amorphous HfO2 with 6.7 OH per nm², reaction [C6H5N]H* + Y(MeCp)3 → [C6H5N]Y(MeCp)2* + MeCpH (Y(MeCp)3 = tris(methylcyclopentadienyl)yttrium) at a full inhibitor layer of aniline (bound by aniline + OH* → C6H6N* + H2O; 4.2 per nm²), less one molecule per cell,, 1.19 nm² cell, gas at 10 Pa / transition-state theory on HSE06-D3(BJ)//r2SCAN+rVV10 (remark: not checked against measurements; an unconfirmed saddle; one patch of a glass that a learned potential made; the separated products may be too high; with estimated vibrations) / log₁₀ of the net reaction rate per surface site (s⁻¹) at 150 °C, side reactions ignored -20.1 / log₁₀ of the net reaction rate per surface site (s⁻¹) at 250 °C, side reactions ignored -16.9 / log₁₀ of the net reaction rate per surface site (s⁻¹) at 350 °C, side reactions ignored -14.7
clean W(110), reaction Mo(cht)(CO)3 → C10H7MoO3* + H* (by C-H scission; Mo(cht)(CO)3 = tricarbonyl(cycloheptatriene)molybdenum) at a full inhibitor layer of butylphosphonic acid (bound by BuPO3H2 → PC4H10O3* + ½ H2; 5.4 per nm²), lateral cell area: 1.48 nm² / r2SCAN+rVV10 (remark: not checked against measurements; a surface atom is drawn up, over an unknown barrier; from a constrained structure, not a true saddle; the inhibitors move aside, over an unknown barrier) / transition-state energy relative to the separated reactants 9.18 eV / transition-state energy relative to the adsorbed state 9.85 eV / transition-state energy difference between the inhibited and uninhibited surfaces (inhibited − uninhibited, each at its best site) 15.29 eV